Simulation summary

Calculations on AlMnVC (P-6m2) with PET-OMat-S (machine-learned potential) yield a G_Hill of 111.5 GPa, an isotropic Young's modulus in the Voigt–Reuss–Hill (VRH) scheme of 270.1 GPa, a C11 of 303.3 GPa, a C12 of 72.68 GPa, a C13 of 89.38 GPa and a C33 of 296.7 GPa. With PET-OMat-S+D3(BJ) (machine-learned potential), we obtain for Ga2Al3P2As3 (Imm2) a G_Hill of 42.82 GPa, an isotropic Young's modulus in the Voigt–Reuss–Hill (VRH) scheme of 108.1 GPa, a Poisson's ratio νH in the Hill approximation of 0.263, an empirical-model Hv of 6.466 GPa, a vL (polycrystal) of 5.861 km/s and a polycrystalline transverse sound velocity of 3.325 km/s. With PET-OMAD-S (machine-learned potential), we obtain for CdAlGaTe4 (I-4) a G_Hill of 16.93 GPa, an isotropic Young's modulus in the Voigt–Reuss–Hill (VRH) scheme of 42.44 GPa, a C11 of 41.38 GPa, a C12 of 17.38 GPa, a C13 of 24.05 GPa and a C33 of 47.05 GPa. Calculations on Mo2WTa2 (Fmmm) with PET-OMat-S (machine-learned potential) yield a G_Hill of 79.70 GPa, an isotropic Young's modulus in the Voigt–Reuss–Hill (VRH) scheme of 214.7 GPa, a Poisson's ratio νH in the Hill approximation of 0.346, a vL (polycrystal) of 4.816 km/s, a polycrystalline transverse sound velocity of 2.334 km/s and a Debye temperature from elastic wave velocities of 305.2 K. Calculations on SnSi2Ge3 (P3m1) with MACE-MPA-0 (machine-learned potential) yield a G_Hill of 29.99 GPa, an isotropic Young's modulus in the Voigt–Reuss–Hill (VRH) scheme of 78.04 GPa, a C11 of 107.3 GPa, a C12 of 44.19 GPa, a C13 of 42.28 GPa and a C33 of 117.4 GPa. With PBEsol, we obtain for SnSiO4 (Pmmm) a G_Hill of 113.4 GPa, an isotropic Young's modulus in the Voigt–Reuss–Hill (VRH) scheme of 291.9 GPa, a Poisson's ratio νH in the Hill approximation of 0.287, a vL (polycrystal) of 8.123 km/s, a polycrystalline transverse sound velocity of 4.441 km/s and a Debye temperature from elastic wave velocities of 681.1 K. Calculations on KSn2AsBr2 (P-6m2) with PBEsol yield a G_Hill of 13.37 GPa, an isotropic Young's modulus in the Voigt–Reuss–Hill (VRH) scheme of 35.23 GPa, a C11 of 42.40 GPa, a C12 of 25.08 GPa, a C13 of 23.82 GPa and a C33 of 62.06 GPa. With EAM (force field), we obtain for PdCoFe2 (Pmma) (remark: doubtful: it relaxed to a cell whose proportions differ from the given one's by over 8%) a G_Hill of 56.44 GPa, an isotropic Young's modulus in the Voigt–Reuss–Hill (VRH) scheme of 153.2 GPa, a highest zone-center phonon frequency of the computed cell of 302.0 1/cm, a Poisson's ratio νH in the Hill approximation of 0.357, a vL (polycrystal) of 5.194 km/s and a polycrystalline transverse sound velocity of 2.448 km/s. With PET-OMat-S (machine-learned potential), we obtain for Sc3Y2N5 (I4/mmm) a G_Hill of 130.8 GPa, an isotropic Young's modulus in the Voigt–Reuss–Hill (VRH) scheme of 312.3 GPa, a C11 of 352.3 GPa, a C12 of 75.28 GPa, a C13 of 85.68 GPa and a C33 of 332.3 GPa. With PET-OMat-S (machine-learned potential), we obtain for Bi3Pt4Sb5 (R3) a G_Hill of 38.53 GPa, an isotropic Young's modulus in the Voigt–Reuss–Hill (VRH) scheme of 101.4 GPa, a highest zone-center phonon frequency of the computed cell of 168.4 1/cm, a mixing energy relative to PtBi2 and PtSb2 in the Pa-3 structure of 9.885 meV/atom, a Poisson's ratio νH in the Hill approximation of 0.315 and a vL (polycrystal) of 3.547 km/s. Calculations on K4SbP2 (Cmcm) with PET-MAD-S 1.6 (machine-learned potential) yield a G_Hill of 11.82 GPa, an isotropic Young's modulus in the Voigt–Reuss–Hill (VRH) scheme of 29.72 GPa, a highest zone-center phonon frequency of the computed cell of 324.2 1/cm, a mixing energy relative to K4Sb3 and K4P3 in the Cmcm structure of 43.27 meV/atom, a Poisson's ratio νH in the Hill approximation of 0.257 and a vL (polycrystal) of 3.846 km/s. Calculations on Nb3GaAl2N8 (Pm) with SevenNet-l3i5 (machine-learned potential) yield a G_Hill of 31.78 GPa, an isotropic Young's modulus in the Voigt–Reuss–Hill (VRH) scheme of 88.46 GPa, a highest zone-center phonon frequency of the computed cell of 895.4 1/cm, a mixing energy relative to Ga3Nb3N8 and Al3Nb3N8 in the P-6 structure of 0.816 meV/atom, a Poisson's ratio νH in the Hill approximation of 0.392 and a vL (polycrystal) of 6.535 km/s.